Simulation summary

According to rev-vdW-DF2, Ni(dmap)2 adsorbed on Ni/Si-terminated NiSi(111) precovered with 10.4 O per nm² (1.54 nm² cell, dmap: 1-dimethylamino-2-propoxide) (remark: the surface itself rearranges; the layer rearranges into a lower form than its reference; an adsorbed state may be short-lived; the layer has a lower arrangement that the search missed; may include a further rebuilding of the surface) has a shortest bond from adsorbate Ni to surface Si of 2.43 Å, a shortest bond from adsorbate Ni to surface Ni of 2.67 Å, a shortest bond from adsorbate O to surface Si of 1.71 Å, a longest C-C bond length within the adsorbate of 1.53 Å, a longest Ni-O bond length within the adsorbate of 2.08 Å and a longest C-O bond length within the adsorbate of 1.45 Å. At the rev-vdW-DF2 level, atomic Ni adsorbed on Ni-terminated δ-Ni2Si(100) (axes b < a < c) precovered with 5.7 CO per nm² (1.05 nm² cell) shows a shortest bond from adsorbate Ni to surface Si of 2.29 Å and a shortest bond from adsorbate Ni to surface Ni of 2.39 Å.